DFT results

## aqueous cleavage of the Sn-O bond of Sn(OH)3-OSn(OH)2CH3 (a cluster model of a tin-oxo resist) by H2O2 (keeping its O-O bond), 3 additional explicit waters, etchant concentration 1 mol/L, via initial coordination of the entering group to the metal
ωB97M-V/SMD//B3LYP-D4 results
remark: this method missed its lab check; includes the metal's uptake of water; the metal may hold too few waters; forms with a further bridge, which can be much lower, were left out
electronic energy change on forming the reactant complex from the isolated reactants: -110.8 kJ mol⁻¹
electronic energy of the first transition state (Sn-O bond formation) relative to the separated reactants: -79.7 kJ mol⁻¹
electronic energy of the first intermediate (bond intact, new non-water ligand on the metal) relative to the separated reactants: -116.3 kJ mol⁻¹
electronic energy of the second transition state (2 hydrogen transfers) with respect to the isolated reactants: -94.1 kJ mol⁻¹
ΔE<sub>el</sub> of INT2 vs. separated reactants (scissile bond intact, new non-aqua ligand on the metal): -109.9 kJ mol⁻¹
electronic energy ΔE of the third TS (rupture of the Sn–O bond) measured from the isolated reactants: -83.6 kJ mol⁻¹

## ruthenium (Ru) in #194, (0001) cleavage with S replacing Ru atoms at the fracture plane, 3.95 S atoms/nm² (1 per 4 primitive surface cells), charge-neutral supercell, cleaved between atomic layers 2.13 Å apart
DFT-r2SCAN results
unrelaxed E<sub>sep</sub> (opening δ = 0.25 Å): 0.378 J m⁻²
unrelaxed E<sub>sep</sub> (opening δ = 0.45 Å): 0.935 J m⁻²
unrelaxed E<sub>sep</sub> (opening δ = 0.49 Å): 1.052 J m⁻²
unrelaxed E<sub>sep</sub> (opening δ = 0.65 Å): 1.517 J m⁻²
unrelaxed E<sub>sep</sub> (opening δ = 0.9 Å): 2.188 J m⁻²
unrelaxed E<sub>sep</sub> (opening δ = 1.4 Å): 3.198 J m⁻²